When a single P atom on free-standing monolayer 1H-WS2 with two S vacancies, one per face, as close together as possible (at the top of the permeation barrier) is calculated with rev-vdW-DF2 on r²SCAN+rVV10 geometries (remark: bonds of the sheet break open), the net magnetic moment is 1 μ_B.